According to RPBE//rev-vdW-DF2, Ni/Si-terminated NiSi(111) with adsorbed NH₃ (remark: the same calculation in rev-vdW-DF2 missed its lab check on binding energies) has a ΔG_ads (harmonic approximation, 200 °C, 10 Pa) of 0.43 eV, a ΔG_ads (harmonic approximation, 300 °C, 10 Pa) of 0.66 eV and a ΔG_ads (harmonic approximation, 400 °C, 10 Pa) of 0.88 eV.
According to RPBE, Zr at the coincidence interface between Cu(111) and bcc Ta(110) (one solute atom per 0.78 nm², matched at 14:10 surface cells, rotated by 10.2°, Ta strained by 3.1% and -2.7%) (remark: the same calculation in r2SCAN missed its lab check; an idealized interface, with no sites tried inside the Ta; the conductor would break within itself first) has a Rice-Wang strengthening energy per solute atom (positive = strengthening, negative = embrittling), solute remaining on the Cu surface of 0.50 eV.
At the r2SCAN+rVV10 level, the reaction Hf(OtBu)4 → C16H35HfO4* + H* (by C-H scission; Hf(OtBu)4 = tetrakis(tert-butoxo)hafnium) at a full inhibitor layer of butylphosphonic acid (bound by BuPO3H2 → PC4H10O3* + ½ H2; 5.4 per nm²) on clean copper (111) surface (1.48 nm² cell) (remark: not checked against measurements; a surface atom is drawn up, over an unknown barrier; from a constrained structure, not a true saddle) shows a TS energy relative to separated reactants of 3.05 eV, a barrier height measured from the adsorbed state of 3.69 eV and a transition-state destabilization by the inhibitor (positive if raised), inhibited minus uninhibited surface at their respective best sites of 3.40 eV.
According to DD-RSH-CAM, Ni on W's site in 2H-WSe2 (P63/mmc) (remark: this method missed its lab check) has a lowest thermodynamically stable charge state of -2 e.
At the a collision-limit estimate on ωB97M-V//PBE0-D3(BJ) with Lindemann falloff level, the gas-phase reaction SiI3CH3 → SiI2CH3 + I (remark: not checked against measurements) shows a common logarithm of an upper bound to k in s⁻¹ at 300 °C, N₂ bath gas at 100 Pa of -8.8.
According to RPBE on r2SCAN geometries, Nb on W's site in amorphous WN (mean over sites) (remark: not checked against measurements; a learned potential made the glass; sites were chosen for an easy hop of the host's atom) has an E_bind to an adjacent W vacancy (> 0 for attraction) of -0.12 eV, a jump barrier into an adjacent tungsten vacancy of 0.89 eV and an activation energy of the vacancy hop relative to that of W itself (difference in barriers minus vacancy binding) of -0.16 eV.
According to LDA, wurtzite-structure Al₀.₇₅Sc₀.₂₅N with 12.5% cation-site occupancy by hafnium and 4.17% charge-compensating metal-site vacancies (stress-free, one quasi-random Al28Sc12Hf6N48 cell) (remark: the same calculation in r2SCAN+rVV10 missed its lab check) has a high-frequency dielectric constant perpendicular to the c axis of 5.64 and an ε∞ (E ∥ c) of 6.04.
At the HSE06 on r2SCAN geometries level, an O atom (bonded to 4 In; 2.68 Å from the defect) at an O vacancy holding two H (charge 0; as two H on metals; the missing O was bonded to 4 In; nearest metals In at 2.1 Å, In at 2.2 Å, In at 2.7 Å, In at 3.0 Å and In at 3.5 Å) in amorphous In-Zn oxide (In:Zn = 2:1) (remark: such values missed their lab check; a learned potential made the glass; the structure isn't a minimum in HSE06) shows a ¹⁷O quadrupolar coupling constant C_Q of -2.44 MHz.
According to RPBE on r2SCAN geometries, Rh substituting for Mo at the unstable stacking fault for 1/2[1-11] slip on (110) in molybdenum (Im-3m) (remark: not checked against measurements) has an E_seg at the site nearest the fault plane, negative for binding of -0.755 eV.
According to scalar-relativistic MP2, an isolated pair of neutral Kr and Tc atoms (lowest electronic state found, relative to the separate atoms) (remark: not checked against measurements) has a pair interaction energy at an interatomic distance of 1.6 Å of 15.94 eV, a pair interaction energy at an interatomic distance of 1.8 Å of 7.345 eV, a pair interaction energy at an interatomic distance of 2.2 Å of 1.851 eV, a pair interaction energy at an interatomic distance of 2.4 Å of 1.028 eV, a pair interaction energy at an interatomic distance of 2.6 Å of 0.641 eV and a pair interaction energy at an interatomic distance of 2.8 Å of 0.409 eV.
According to HSE06-D3(BJ)//r2SCAN+rVV10, the etch step (*CH2)(*O)2SiF + HF(g) + H2O(g) → (*CH2)(*O)SiF2 + *OH + H2O(g) (HF breaking the Si-O back bond, with H2O as the proton's relay; CH2 in place of one of the site's O neighbours) on (101) surface of α-cristobalite SiO₂ with a single-silanol density of 4.9 nm⁻² (1.63 nm² cell) (remark: not checked against measurements; a better way to the gas may need less) has a desorption energy of the gas-phase product of 0.48 eV.
At the r²SCAN level, H_i near the a-Hf₀.₅Zr₀.₅O₂/a-SiO₂ interface (0.1 Å into the amorphous Hf0.5Zr0.5O2 from interface 1, bonded to 1 O at charge +1, bonded to 1 Hf at charge -1) (remark: one site in one model; a metastable level in HSE06; includes a wider rearrangement of the stack; not converged with the cell's size; the same calculation in HSE06 missed its lab check) shows a thermodynamic charge-state transition energy (0/-1) measured from the valence band top of amorphous Hf₀.₅Zr₀.₅O₂ of 1.08 eV.
At the transition-state theory on r2SCAN+rVV10 level, the ligand transfer F* + SiCl3(CH3) → Cl* + SiFCl2(CH3), which hands Cl to a top Zn atom (originally bonded to 4 F and 1 O) on fluorinated wurtzite ZnO(10-10), with 11.9 F per nm² (1.34 nm² cell) (remark: this method missed its lab check on barriers; the surface is metastable, as it has a lower form) shows a log10 of the pseudo-first-order rate constant in s⁻¹ per free site, from the gas at 1 Torr and 150 °C of 0.3, a log10 of the pseudo-first-order rate constant in s⁻¹ per free site, from the gas at 1 Torr and 250 °C of 0.4, a log10 of the pseudo-first-order rate constant in s⁻¹ per free site, from the gas at 1 Torr and 350 °C of 0.4, a common logarithm of the elementary-step rate constant in s⁻¹ at 150 °C, referenced to the adsorbed state of 5.2, a common logarithm of the elementary-step rate constant in s⁻¹ at 250 °C, referenced to the adsorbed state of 6.5 and a common logarithm of the elementary-step rate constant in s⁻¹ at 350 °C, referenced to the adsorbed state of 7.3.
According to r2SCAN on r2SCAN+rVV10 geometries, a surface Al atom (bonded to F and 4 O, and to Cl of the adsorbate; 1.8 Å below the adsorbate-free surface's top heavy atom) beside intact adsorbed SiMe3Cl on amorphous Al₂O₃ with a surface fluorine density of 7.2 nm⁻² (coverage 0.90 per nm²) (remark: one small patch, and a learned potential made the glass; the surface is metastable, as it has a lower form) has a ground-state q_Bader(Al) of 2.52 e and a Bader charge of Al with the core hole (hole charge included) of 2.91 e.
At the RPBE level, an extra Si atom adsorbed on the terminating Si/Ti layer of FeB-type TiSi(110) (ideal cut) (remark: not checked against measurements; another, rearranged cut of this plane is lower; this ideal face wouldn't be stable in equilibrium) shows a ΔEf^eff vs. stoichiometric bulk at 300 °C of -0.03 eV.
According to LDA, wurtzite-structure ZnO with 33.3% of its cation sites occupied by Mg ((0001) film at +3% biaxial strain, one quasi-random Zn32Mg16O48 cell) (remark: not checked against measurements) has an electromechanical coupling factor kt² of 31.1 %.